When MoSe2 (space group P21/m) is calculated with r²SCAN+D3(BJ), the average nearest-neighbor distance at the 2-coordinate Mo site is 2.493 Å.